First-principles data

At the scalar-relativistic r2SCAN level, an isolated system of one neutral oxygen atom and one neutral silicon atom (lowest electronic state found, classical scattering by the repulsive part of the potential, Si striking O at rest, by laboratory energy) (remark: not checked against measurements) shows a nuclear stopping cross section (at 276 eV) of 259 eV Å², a nuclear stopping cross section (at 827 eV) of 406 eV Å², a nuclear stopping cross section (at 2755 eV) of 563 eV Å² and a nuclear stopping cross section (at 8266 eV) of 665 eV Å².
According to scalar-relativistic r2SCAN, an isolated system of one neutral nitrogen atom and one neutral silver atom (lowest electronic state found, classical scattering by the repulsive part of the potential, N striking Ag at rest, by laboratory energy) (remark: not checked against measurements) has a nuclear stopping cross section (at 113 eV) of 59.7 eV Å², a nuclear stopping cross section (at 339 eV) of 107 eV Å², a nuclear stopping cross section (at 1130 eV) of 180 eV Å² and a nuclear stopping cross section (at 3390 eV) of 242 eV Å².
At the scalar-relativistic r2SCAN level, an isolated system of one neutral lithium atom and one neutral silicon atom (lowest electronic state found, classical scattering by the repulsive part of the potential, Li striking Si at rest, by laboratory energy) (remark: not checked against measurements) shows a nuclear stopping cross section (at 125 eV) of 53.8 eV Å², a nuclear stopping cross section (at 374 eV) of 77.2 eV Å², a nuclear stopping cross section (at 1247 eV) of 86.7 eV Å² and a nuclear stopping cross section (at 3741 eV) of 78.3 eV Å².
According to scalar-relativistic r2SCAN, an isolated pair of neutral Li atoms (lowest electronic state found, classical scattering by the repulsive part of the potential, Li striking Li at rest, by laboratory energy) (remark: not checked against measurements) has a nuclear stopping cross section (at 200 eV) of 60.6 eV Å², a nuclear stopping cross section (at 600 eV) of 63.6 eV Å² and a nuclear stopping cross section (at 2000 eV) of 49.0 eV Å².